Calculated properties

Crystal  Symmetry  Case  Theory  Density of states within about 0.4 eV of the Fermi level [states/eV per atom]
Pt3Si  C2/m  Sb substituting for Si, 1 in 8  HSE  0.210